First-principles data

α-cristobalite SiO2(101) with 4.9 single silanols per nm², C atom (in C9H24HfN3; bonded to 2 H, N and C; one of 3 alike) of the adsorbed product of the step O-H* + Hf(NEtMe)4 → O-Hf(NEtMe)3* + HNEtMe, coverage 0.61 per nm² | PBEsol ΔSCF on r²SCAN+rVV10 geometries (remark: not checked against measurements; the product may have lower forms) | C 1s core-level shift with respect to C bound to 2 H, N and C in gaseous TEMAH -0.02 eV
bare monoclinic HfO2(001), C atom (bonded to 2 H, C and S) of intact adsorbed EtSH, coverage 0.95 per nm² | HSE06 ΔSCF on r²SCAN+rVV10 geometries (remark: not checked against measurements; the surface is metastable, as it has a lower form; at best metastable, as a reacted form is lower) | core-level C 1s binding-energy shift (relative to C bonded to 2 H, C and S in gaseous EtSH) -0.48 eV
bare hexagonal La2O3(0001) surface, C atom (in C2H6N; bonded to 3 H and N, and to La of the surface; C-N 1.45 Å, C-surface La 3.11 Å) of the adsorbed product of the step Hf(NMe2)4 → Hf(NMe2)3* + NMe2*, areal coverage of 0.83 per square nanometer | r²SCAN ΔSCF on r²SCAN+rVV10 geometries (remark: not checked against measurements; the product may have lower forms; a little less sure, as it converged slowly) | C 1s binding energy shift relative to C bonded to 3 H and one N in gas-phase TDMAH -0.69 eV | electronic relaxation contribution to the carbon 1s core-electron binding energy shift relative to C bound to 3 H and N in gas-phase Hf[N(CH3)2]4 -1.32 eV
H/Si0.5Ge0.5(100)-(2×1) with two H per dimer, one on each atom, C atom (bonded to 3 H and N; one of 2 alike) of intact adsorbed 1,3-dimethylimidazol-2-ylidene, areal coverage of 0.82 per square nanometer | PBEsol ΔSCF on r²SCAN+rVV10 geometries (remark: not checked against measurements; one random arrangement of the alloy; at best metastable, as a reacted form is lower; a bond of the surface opens) | core-level C 1s binding-energy shift (relative to C bonded to 3 H and N in gaseous IMe) -0.23 eV
SiO2 on the polar faces of 4H-SiC, C atom (bonded to 1 H at 1.11 Å and 3 Si at 1.90 to 1.91 Å; bonded to the added H; 3.6 Å into the 4H-SiC from the interface at the Si face (0001) of 4H-SiC) at interstitial H (charge +1; 4.5 Å into the 4H-SiC from the interface at the Si face (0001) of 4H-SiC) in a stack | r²SCAN ΔSCF on HSE06 geometries (remark: atoms' shifts narrowly missed their lab check; one small model of the interface) | C 1s XPS chemical shift from the mean binding energy in the defect-free 4H-SiC interior 1.28 eV
(OH + H)/Ge(100)-(2×1) (one pair per dimer, all OH on one side of the row), C atom (in C3H9Si; bonded to 3 H and Si; one of 3 alike) of reacted SiMe3Cl (split into C3H9Si (on O) and Cl (with no bond to the surface)), areal coverage of 0.78 per square nanometer | HSE06 ΔSCF on r²SCAN+rVV10 geometries (remark: not checked against measurements; other products may be lower) | C 1s binding energy minus that of C bonded to 3 H and one Si in Si(CH3)3Cl gas -1.01 eV
bare Mo(110) surface, C atom (in C6H16NSi; bonded to 3 H and C; one of 4 alike) of reacted SiH3(NiPr2) (split into C6H16NSi (on Mo) and H (on Mo)), areal coverage of 0.89 per square nanometer | RPBE ΔSCF on r²SCAN+rVV10 geometries (remark: not checked against measurements; other products may be lower; a charge-transfer final state, so the main line may lie higher) | work-function-corrected C 1s BE shift (adsorbate-free surface Φ added) relative to C bonded to 3 H and C in gas-phase SiH3(NiPr2) -1.16 eV
am-InGaZnO4 with a surface OH concentration of 6.9 per nm², C atom (bonded to 3 H and Zn; one of 2 alike) of intact adsorbed ZnMe2, areal coverage of 0.86 per square nanometer | r²SCAN ΔSCF on r²SCAN+rVV10 geometries (remark: not checked against measurements; one small patch, and a learned potential made the glass; the surface is metastable, as it has a lower form) | core-level C 1s binding-energy shift (relative to C bonded to 3 H and Zn in gaseous ZnMe2) -1.49 eV | initial-state part of the C 1s shift (relative to C bonded to 3 H and Zn in gaseous ZnMe2) -0.30 eV | final-state (screening) part of the C 1s shift (relative to C bonded to 3 H and Zn in gaseous ZnMe2) -1.19 eV
bare (010) surface of NiSi (space group Pnma, b < a and b < c), C atom (bonded to 3 H and Pt; C-Pt 2.05 Å; one of 2 alike) of intact adsorbed Pt(MeCp)Me3, areal coverage of 0.89 per square nanometer | r²SCAN ΔSCF on r²SCAN+rVV10 geometries (remark: not checked against measurements; the thin slab distorts; the surface is metastable, as it has a lower form; partly dissociated, with a bond stretched by over 18%; at best metastable, as a reacted form is lower) | C 1s XPS chemical shift vs. C bonded to 3 H and Pt in gas-phase (MeCp)PtMe3 (adsorbate-free surface work function added) -0.58 eV | initial-state part of the C 1s shift (relative to C bonded to 3 H and Pt in gaseous Pt(MeCp)Me3, after adding the adsorbate-free surface's work function) 1.45 eV | final-state (screening) part of the C 1s shift (relative to C bonded to 3 H and Pt in gaseous Pt(MeCp)Me3, after adding the adsorbate-free surface's work function) -2.03 eV
bare Ir(111) surface, C atom (bonded to 3 H and Al, and to Ir of the surface) of intact adsorbed AlMe2(OiPr), areal coverage of 0.98 per square nanometer | PBEsol ΔSCF on r²SCAN+rVV10 geometries (remark: not checked against measurements; partly dissociated, with a bond stretched by over 18%) | C 1s binding energy plus adsorbate-free surface work function, minus the 1s binding energy of C bonded to 3 H and Al in gaseous dimethylaluminium isopropoxide -0.29 eV
hydroxylated α-Al2O3(0001), with 15.3 bridging OH per nm², C atom (in a molecule with no bond to the surface; bonded to 3 H and O) of intact adsorbed MeOH, coverage 0.73 per nm² | PBEsol ΔSCF on r²SCAN+rVV10 geometries (remark: not checked against measurements) | shift in carbon 1s binding energy from that of C bonded to 3 H and O in methanol vapor -1.49 eV
w-AlN, pair made of B incorporated on the Al sublattice and C incorporated on the N sublattice, charge -1, atom: C with 1 B at 1.63 Å and 3 Al at 1.94 to 1.95 Å, part of the defect | HSE06 ΔSCF on r²SCAN geometries (remark: such values missed their lab check) | C 1s XPS chemical shift vs. C on the N site (q = -1) 0.49 eV
pristine RuAl(110), C atom (bonded to 3 H and Si; one of 2 alike) of intact adsorbed SiMe2Cl2, areal coverage of 1.00 per square nanometer | RPBE ΔSCF on r²SCAN+rVV10 geometries (remark: not checked against measurements; at best metastable, as a reacted form is lower; the hole is probably overscreened in this small cell) | core-level C 1s binding-energy shift (relative to C bonded to 3 H and Si in gaseous SiMe2Cl2, after adding the adsorbate-free surface's work function) -0.87 eV
H–Si(100)(2×1) with one Si–H bond per dimer atom, C atom (in C13H17HfO; bonded to H, 2 C and Hf; one of 8 alike) of the adsorbed product of the step Si-H* + Hf(MeCp)2Me(OMe) → Si-Hf(MeCp)2(OMe)* + CH4, areal coverage of 0.85 per square nanometer | PBEsol ΔSCF on r²SCAN+rVV10 geometries (remark: not checked against measurements; the product may have lower forms) | core-level C 1s binding-energy shift (relative to C bonded to H, 2 C and Hf in gaseous Hf(MeCp)2Me(OMe), 1.42, 1.42 and 2.50 Å from its heavy neighbours) -0.34 eV
clean (001) face of TiSi2 in the C54 structure, C atom (bonded to H and 3 F) of intact adsorbed CHF3, areal coverage of 0.64 per square nanometer | PBEsol ΔSCF on r²SCAN+rVV10 geometries (remark: not checked against measurements; the thin slab distorts; the surface is metastable, as it has a lower form) | C 1s core-level shift relative to C bonded to H and 3 F in gas-phase CHF3, with the work function of the adsorbate-free surface added -2.72 eV
(0001) face of beta-Si3N4 bearing 6.0 NH2 and 6.0 NH species per square nanometre, C atom (bonded to 3 H and In; one of 3 alike) of intact adsorbed InMe3, areal coverage of 0.67 per square nanometer | PBEsol ΔSCF on r²SCAN+rVV10 geometries (remark: not checked against measurements) | C 1s core-level shift (CLS) referenced to C with 3 H and one In as bonded neighbors in the free TMIn molecule -2.20 eV
pristine TiN(100), C atom (bonded to O, and to Ti of the surface) of intact adsorbed CO, areal coverage of 0.86 per square nanometer | PBEsol ΔSCF on r²SCAN+rVV10 geometries (remark: not checked against measurements) | ΔE_B(C 1s) relative to O-bonded C in CO gas with the surface's pre-adsorption work function added -7.72 eV
(0001) face of ruthenium with 25% of its hcp hollows filled by oxygen in a 2×2 superstructure, C atom (bonded to 2 O and C) of intact adsorbed CF3COOH, areal coverage of 0.99 per square nanometer | PBEsol ΔSCF on r²SCAN+rVV10 geometries (remark: not checked against measurements) | work-function-corrected C 1s BE shift (adsorbate-free surface Φ added) relative to C bonded to 2 O and C in gas-phase CF3COOH -3.38 eV
hydroxylated monoclinic ZrO2(-111), with 4.5 bridging OH per nm², C atom (in C6H6N; bonded to H and 2 C, and to Zr of the surface) of the adsorbed product of the step OH* + aniline → NHPh* + H2O, coverage 0.75 per nm² | PBEsol ΔSCF on r²SCAN+rVV10 geometries (remark: not checked against measurements; the product may have lower forms) | core-level C 1s binding-energy shift (relative to C bonded to H and 2 C in gaseous aniline, 1.39 and 1.40 Å from its heavy neighbours) -1.40 eV
bare NiAl(110), C atom (bonded to 3 H and N; C-N 1.45 Å; one of 2 alike) of intact adsorbed Ti(NMe2)4, coverage 1.08 per nm² | RPBE ΔSCF on r²SCAN+rVV10 geometries (remark: not checked against measurements; the hole is probably overscreened in this small cell; a charge-transfer final state, so the main line may lie higher) | C 1s BE shift vs. C bonded to 3 H and N in Ti(NMe2)4(g) (adsorbate-free surface WF added) 0.18 eV
bare Rh(111) surface, C atom (in C10H10Co2O4; bonded to C and 2 Co, and to 3 Rh of the surface) of reacted dicobalt hexacarbonyl tert-butylacetylene (split into C10H10Co2O4 (on Rh) and 2 × CO (on Rh)), areal coverage of 1.01 per square nanometer | PBEsol ΔSCF on r²SCAN+rVV10 geometries (remark: not checked against measurements; other products may be lower) | core-level C 1s binding-energy shift (relative to C bonded to H, C and 2 Co in gaseous CCTBA, after adding the adsorbate-free surface's work function) -0.80 eV
bare W(110) surface, C atom (in C6H15O3Si; bonded to 2 H, O and C; C-O 1.43 Å, C-C 1.51 Å) of reacted Si(OEt)4 (split into C6H15O3Si (on W) and C2H5O (on W)), areal coverage of 0.88 per square nanometer | PBEsol ΔSCF on r²SCAN+rVV10 geometries (remark: not checked against measurements; other products may be lower; the hole is probably overscreened in this small cell) | core-level C 1s binding-energy shift (relative to C bonded to 2 H, O and C in gaseous Si(OEt)4, after adding the adsorbate-free surface's work function) -0.62 eV
adsorbate-free (111) surface of CoSi2 with Si/Co/Si as its top three atomic layers, C atom (bonded to 2 H, O and C; one of 4 alike) of intact adsorbed Si(OEt)4, areal coverage of 0.91 per square nanometer | PBEsol ΔSCF on r²SCAN+rVV10 geometries (remark: not checked against measurements) | core-level C 1s binding-energy shift (relative to C bonded to 2 H, O and C in gaseous Si(OEt)4, after adding the adsorbate-free surface's work function) -0.43 eV
4H-SiC (P63mc), C on Si's site next to P on Si's site, 4H polytype, charge +1, on the Si site with 4 C at 1.88 to 1.89 Å, atom: C with 4 C at 1.66 to 1.72 Å, part of the defect | HSE06 ΔSCF on r²SCAN geometries (remark: such values missed their lab check) | C 1s BE shift referenced to the mean over C sites in the pristine host 3.98 eV